When NiSi (Pnma) is measured, the work function is 4.84 eV. Within LDA, a (001)-oriented surface of ε-FeSi-type NiSi (slab thickness = 8.9 Å) is found to have a work function of 4.9 eV.
Within PBE+D3(BJ), a sheet of 3R-MoSSe (R3m) (3 layers) is found to have a mean distance to the nearest neighbour of 2.445 Å, a height between the outermost atoms of 15.57 Å and a mean spacing of the layers of 6.163 Å.
FeCoGaAl (P4mm, #99) was studied in PBE, where its density of states within about 0.4 eV of the Fermi level equals 0.755 states/eV per atom, its spin polarisation near the Fermi level equals -37.02 % and its largest spin moment on one atom equals 0.520 μB.
In experiments on bulk Pd (Fm-3m), the band gap is 0 eV (a metal, no gap). Within PW91, a (10-10)-oriented surface of hcp Pd (P6_3/mmc, #194) (slab thickness = 14.1 Å) is found to have a calculated band gap of 0.0 eV.